Simulation summary

IrCo2Cu2Al [No. 44], pressure: 3 GPa / PBEsol / DOS within ~0.2 eV of EF 1.039 states/eV per atom / electron spin polarization in an energy window around EF -45.96 % / maximum atom-resolved spin moment 1.201 μ_B
LuSeO3F [No. 2], (001) plane strained biaxially by -1% / r2SCAN / directionally averaged hole effective mass (harmonic mean) 1.996 m_e / strain-induced change in total energy 2.057 meV per atom / avg. in-plane stress (+ = tension) -1.438 GPa
Hf3AuN [No. 221], under biaxial strain of +2% in the (110) plane, other dimensions fixed / rev-vdW-DF2 / DOS within ~0.2 eV of EF 0.550 states/eV per atom
AgPtIn3 [No. 10] / PET-OMat-S (machine-learned potential) / Hill shear modulus 18.61 GPa / E_VRH 51.15 GPa / Poisson's ratio νH in the Hill approximation 0.374 / polycrystalline P-wave velocity 3.083 km s⁻¹ / transverse acoustic velocity vT in polycrystalline form 1.384 km s⁻¹ / Debye characteristic temperature from elastic data 165.6 K
In4Al2Sb3As3 [No. 115], (001) plane strained biaxially by -1.2% / PET-OMat-S (machine-learned potential) / strain-induced change in total energy 1.865 meV per atom / avg. in-plane stress (+ = tension) -0.818 GPa
InAlTe2 [No. 8] / PBEsol (remark: without LO-TO splitting) / highest optical phonon frequency at Γ 342 cm⁻¹
Pd9AuSn2 [No. 123] / PET-OMat-S (machine-learned potential) / lowest optical-branch frequency at the BZ center (negative for an imaginary mode) 56.77 cm⁻¹
InAlPAs [No. 25] / PBEsol / lowest optical-branch frequency at the BZ center (negative for an imaginary mode) 76.16 cm⁻¹
Ti2Co3Al3 [No. 99] / PBEsol / formation enthalpy -0.42 eV/atom
Ru2NiGe2 [No. 107] / MACE-MPA-0 (machine-learned potential) / bulk modulus 219 GPa
CoPt [No. 164], (0001) plane strained biaxially by -0.5% / SevenNet-l3i5 (machine-learned potential) (remark: doubtful: it relaxed to a cell whose proportions differ from the given one's by over 8%) / strain-induced change in total energy 1.309 meV per atom / avg. in-plane stress (+ = tension) -3.087 GPa
C7H8Cl2O4 [No. 5], pressure: 4 GPa / rev-vdW-DF2 / calculated electronic band gap 3.41 eV